At the r2SCAN meta-GGA level, orthorhombic Ba2Ca3Cu4O11Tl [Pmm2] shows a maximum local spin magnetic moment μ_spin within a sphere of 0.32 μ_B. At the r²SCAN+U+rVV10 level, triclinic As4CoH10O16 [P-1] shows a maximum local spin magnetic moment μ_spin within a sphere of 2.62 μ_B. At the r²SCAN+rVV10 level, orthorhombic O [Fmmm] shows a maximum local spin magnetic moment μ_spin within a sphere of 0.54 μ_B. According to r2SCAN meta-GGA, rhombohedral GaMn8Nb3 [R3m] has a maximum local spin magnetic moment μ_spin within a sphere of 2.98 μ_B.